Calculated properties

crystal	system	functional	remark	net spin moment (charge state -2) [μB]	length of the O atom's shortest bond, to Si (charge state -2) [Å]	intrinsic atomic orbital (IAO) charge of the O atom (charge state -2) [e]
O interstitial at SiO2/4H-SiC interfaces on the two polar faces	7.2 Å into 4H-SiC from interface 1, Si face (0001) of 4H-SiC against SiO2, bonded to 1 C + 2 Si at charge +2 and to 4 Si at charge -2	HSE06	one site in one model	0.00	1.773	-0.90